Simulation summary

## grain boundary diffusion of Re along the Σ5 (210)[001] symmetric tilt grain boundary in fcc Ir
RPBE results
remark: the same calculation in r2SCAN missed its lab check; not relaxed in its magnetic state
segregation energy from its most stable site in bulk Ir (negative if bound): -0.06 eV